DFT results

K<sub>2</sub>CuO<sub>2</sub> (Immm, orthorhombic), temperature: 300 by r2SCAN+U -> four-phonon scattering fraction for heat-carrying modes at 300 K from the Boltzmann transport equation with r2SCAN+U 21.1 %, MFP above which phonons contribute half of κ<sub>L</sub> at 300 K from the Boltzmann transport equation with r²SCAN+U 7.0 nm
YZnSn (P6<sub>3</sub>/mmc, hexagonal), (10-12) face by DFT (PBEsol) -> E<sub>surf</sub> 1.30 J/m^2
Cr3Si-type Nb<sub>3</sub>Sb by r2SCAN, from the optical spectrum -> free-carrier plasma energy 2.43 eV
Mg<sub>2</sub>AsI<sub>6</sub>Br (P-1, triclinic), wavelength: 589 by hybrid DFT (HSE06) -> HSE06 refractive index at 589 nm 2.36, double refraction at 589 nm calculated from HSE06 hybrid-functional bands 0.206
CsLiBe<sub>2</sub>I<sub>4</sub>Br<sub>2</sub> (P1, triclinic) by r2SCAN+rVV10 -> density 4.15 g/cm^3, ΔE vs. competing phases 17 meV atom⁻¹, cohesive energy of the solid 3.07 eV atom⁻¹
Mg<sub>4</sub>Ti<sub>5</sub>N<sub>9</sub> (C2/m, monoclinic) by r2SCAN, from the Fermi surface -> average unscreened plasma frequency 2.62 eV
LiBaIr (P-6m2, hexagonal) by DFT (r2SCAN) -> bulk modulus K 44 GPa
W<sub>3</sub>Mo (Pm-3n, cubic), spin-orbit: if heavy by Eliashberg theory (on r2SCAN's linear response, with PBEsol's spin-orbit correction) -> T<sub>c</sub> (isotropic Migdal–Eliashberg) 0.0 K, superconducting transition temperature from anisotropic Eliashberg theory in r2SCAN, including any correction for spin-orbit coupling 0.0 K, dimensionless e-ph coupling constant 0.26, ω<sub>log</sub> (r2SCAN, with any SOC correction) 18.5 meV, Sommerfeld coefficient γ (r2SCAN, SOC-corrected where applicable) 3.73 mJ/(mol K²), product λ⟨ω²⟩ of EPC constant and mean square phonon frequency in r2SCAN, with any SOC correction 110 meV²
TiW4 (R-3m) by DFT (r2SCAN) -> formation enthalpy -0.09 eV atom⁻¹
MgHgS2 (P-4m2) by DFT (r2SCAN) -> formation enthalpy -0.92 eV atom⁻¹
rock-salt InN by Boltzmann equation in r2SCAN -> wave-like tunneling fraction of the lattice thermal conductivity at 300 K from the Boltzmann transport equation with r2SCAN 1.94 %, r2SCAN Boltzmann-transport lattice thermal conductivity anisotropy (highest/lowest direction) at 300 K 1.00, smallest principal value of the lattice thermal conductivity tensor at 300 K from the Boltzmann transport equation with r²SCAN 14.48 W/mK, mean relative phonon linewidth at 300 K (r2SCAN) 4.6 %, directionally averaged lattice thermal conductivity κ<sub>L</sub> at 300 K from the r2SCAN phonon BTE 14.48 W/mK; vs measured: InN (P63mc): thermal conductivity 1.2 W/(cm K)
CuSc<sub>2</sub>Te<sub>4</sub> (Fd-3m, cubic), (310) face by DFT (r2SCAN) -> WF 5.24 eV
Be<sub>2</sub>GeSiP<sub>4</sub> (I-4, tetragonal) by DFT (r2SCAN) -> computed band gap 1.09 eV
YCI (C2/m, monoclinic), orbitals: C I Y by r2SCAN+D4 -> ionisation energy of a free-standing layer 4.41 eV, vacuum-level shift from one side of a freestanding layer to the other 0.00 eV, computed E<sub>g</sub>(monolayer) − E<sub>g</sub>(bulk) 0.00 eV, areal magnetization of an isolated monolayer 0 μB per nm², area-normalized exfoliation energy 11.2 meV/Å²
MgZnTe<sub>2</sub> (I-42d, tetragonal), wavelength: 455, thickness: 2000, diameter: 80, bias: 5, gap: HSE06, bands: semilocal by HSE06, with r2SCAN's spin-orbit correction -> computed bandgap of the photodiode absorber 2.54 eV
Mn<sub>3</sub>FeAs<sub>4</sub> (P-3m1, trigonal), double counting: fixed, bands: r2scan, kelvin: 600, wavelength: 5000 by r2SCAN+DMFT at 600 K with no U on the anions and a fixed double counting -> band gap in the paramagnetic state (DMFT optics) 0.0 eV, reflectance at a wavelength of 5000 nm from dynamical mean-field theory 82 %, DMFT-calculated linear absorption coefficient for 5000 nm light 24.7 per μm, DMFT optical conductivity integrated up to 0.5 eV, normalized to the band-structure value 71 %, share of incident solar energy absorbed by a flat surface in DMFT 43 %, DMFT luminous transmittance of a 10 nm thick metallic film 23 %
Na<sub>2</sub>MgIn<sub>3</sub>Te<sub>6</sub> (R-3m, rhombohedral) by r2SCAN+rVV10 -> average volume per atom 29.3 Å3/atom
Cs<sub>2</sub>SmReN<sub>4</sub> (Pmn2<sub>1</sub>, orthorhombic) by DD-r2SCANH (remark: 4f levels left out) -> computed band gap 3.61 eV
AlVAs2O6 (R3) by r2SCAN+rVV10 (remark: the magnetic order is undecided) -> net magnetization 0.20 μB per atom
K<sub>2</sub>Na<sub>2</sub>Sn<sub>2</sub>Sb<sub>2</sub>IBr (R3m, rhombohedral), temperature: 600, bands: hse06, carriers: electrons, doping: 19 by strained cells' stresses (r2SCAN+rVV10) -> longitudinal modulus used as AMSET input 41 GPa
AgCuIn2Te4 (I-42m) by r2SCAN+rVV10 -> shear modulus 17 GPa, E-modulus 46 GPa
TaMo (Cmmm) by the bands' velocities (r2SCAN, with PBEsol's spin-orbit correction) -> ħω_p (r2SCAN, incl. any SOC correction) 6.33 eV
Ir<sub>2</sub>Si (Fm-3m, cubic), spin-orbit: if heavy by the bands' velocities (r2SCAN, with PBEsol's spin-orbit correction) -> ħω_p (r2SCAN, incl. any SOC correction) 8.29 eV
KBaBiUO<sub>7</sub> (P2<sub>1</sub>/m, monoclinic) by hybrid DFT (HSE06) -> computed band gap 3.14 eV
Ba<sub>4</sub>CaTiNb<sub>2</sub>O<sub>12</sub> (R-3m, rhombohedral) by DFT (r2SCAN) -> density 5.93 g/cm^3, ΔE vs. competing phases 8 meV atom⁻¹, cohesive energy of the solid 6.37 eV atom⁻¹
Ni<sub>7</sub>Pd (Fm-3m, cubic) by phonons alone in PBEsol, with the spins held in order, at 300 K -> phonon-limited electrical resistivity at 300 K 2.09 μΩ-cm, phonon-limited electron MFP at 300 K 60.8 nm
Cs2Rb8Cr11Te16 (P1) by hybrid DFT (HSE06) -> computed direct band gap 1.58 eV
WO3 (I-42d) by r2SCAN+U -> formation enthalpy -2.17 eV atom⁻¹; vs measured: WO3 (P21/c): formation enthalpy -201.45 kcal/mol, or -2.1839 eV/atom (298 K, yellow form)
RbZnCl<sub>3</sub> (Cmcm, orthorhombic), gap: G0W0 by G0W0@r2SCAN -> computed minimum direct G0W0 band gap without excitonic effects 7.44 eV
ZnSc<sub>26</sub>N<sub>27</sub> (Fm-3m, cubic) by DFT (r2SCAN) -> bulk modulus K 212 GPa
LaO(O<sub>2</sub>) (Cmcm, orthorhombic) by DFT (r2SCAN) -> formation enthalpy -2.30 eV atom⁻¹
Mg<sub>4</sub>Zr<sub>12</sub>C<sub>3</sub>N<sub>13</sub> (R-3m, rhombohedral) by r2SCAN, for the best-conducting or the mean polarisation (remark: above a zero of ε1 at 1.92 eV that is too damped to count) -> energy of the lowest-lying plasmon mode for the most conducting or the mean polarization 14.41 eV